| Crystal | Space group | Theory | E_form [eV atom⁻¹] |
|---|---|---|---|
| barium zinc oxide (BaZn2O3) | #71 | HSEsol | -1.97 |
| indium aluminum antimonide (In2AlSb3) | #119 | r2SCAN | -0.25 |